Task: estimate the PBEsol, harmonic result for the cesium yttrium zinc selenide CsYZnSe₃ (space group #63) (element: Cs).
Answer: 1D u_rms (Cs, 298 K, PBEsol) 0.165 Å